rev-vdW-DF2//r2SCAN+rVV10 run on amorphous SiO2 with 4.1 OH per nm², 1-hexene adsorbed, 1.45 nm² cell (remark: not checked against measurements; one patch of a glass that a learned potential made; the slab has a lower form) finished: molecular adsorption energy (negative if bound) = -0.67 eV